Simulation summary

Q: What does DFT-r2SCAN give for Ti3NiIr2In2Ga (space group Amm2, No. 38)?
A: The elastic constant C44 is 72.5 GPa, the elastic constant C55 is 95.8 GPa and the elastic constant C66 is 84.9 GPa.

Q: What does DFT-r2SCAN give for Na6PdAu2 (space group R-3m, No. 166)?
A: The ε″ (interband, 0.5 eV) is 29, the ε″ (interband, 0.75 eV) is 24, the ε″ (interband, 1 eV) is 18, the ε″ (interband, 1.25 eV) is 17, the ε″ (interband, 1.5 eV) is 13 and the ε″ (interband, 2 eV) is 7.3.

Q: What does r2SCAN+rVV10 give for C22H22N2O6 (space group P-1, No. 2)?
A: The average net Bader charge per C atom is 0.30 e, the average net Bader charge per H atom is 0.16 e, the average net Bader charge per O atom is -1.25 e and the average net Bader charge per N atom is -1.31 e.

Task: estimate the DFT-r2SCAN result for YIr4Sn6 (space group I-42m, No. 121).
Answer: ρλ along the worst axis 55.0 ×10⁻¹⁶ Ω m²

Q: What does r2SCAN shifted to the HSE06 gap give for BaRuV2O8 (space group P-3, No. 147)?
A: The ordinary-ray index of refraction at a wavelength of 589 nm is 0.96 and the n (E ∥ c, λ = 589 nm) is 2.25.

Q: What does DFT-r2SCAN give for SrLa3Al2 (space group Pmc21, No. 26)?
A: The PDOS(EF) of strontium 4d orbitals per eV per atom of Sr is 0.33, the PDOS(EF) of lanthanum 5d orbitals per eV per atom of La is 1.19, the PDOS(EF) of lanthanum 4f orbitals per eV per atom of La is 0.11 and the PDOS(EF) of aluminum 3p orbitals per eV per atom of Al is 0.38.

Q: What does r2SCAN+rVV10 give for C13H17ClN2O (space group P-1, No. 2)?
A: The cell volume per atom is 8.9 Å^3/atom.

Q: What does DFT-r2SCAN give for Na3Ag3W2O6F6 (space group R-3, No. 148)?
A: The average net Bader charge per Na atom is 0.91 e, the average net Bader charge per Ag atom is 0.75 e, the average net Bader charge per W atom is 3.10 e, the average net Bader charge per O atom is -1.07 e and the average net Bader charge per F atom is -0.80 e.

Q: What does r2SCAN+U+rVV10 give for Cs3Cr2Cl9 (space group P63/mmc, No. 194)?
A: The DOS effective mass md* of the conduction band is 8.3 m0, the Nc at 300 K is 6e+20 cm⁻³, the CB1–CB2 separation within the CBM spin channel is 0.00 eV, the hole effective mass mp* is 22 m0, the m*_DOS,h is 13 m0 and the Nv at 300 K is 1.1e+21 cm⁻³.

Task: estimate the DFT-HSE06 result for PbSmInBr6 (space group P-31c) (remark: 4f levels left out).
Answer: computed minimum direct energy gap 3.78 eV

Task: estimate the DFT-r2SCAN result for MoCrGaC (space group P-6m2).
Answer: density of states at the Fermi level 0.37 per eV per atom

Q: What does DFT-r2SCAN give for CaAl (space group Pbcm, No. 57)?
A: The CIE 1976 lightness is 80, the CIELAB a* is 1, the color parameter b* is 3 and the colour coordinate C* (CIELAB) is 3.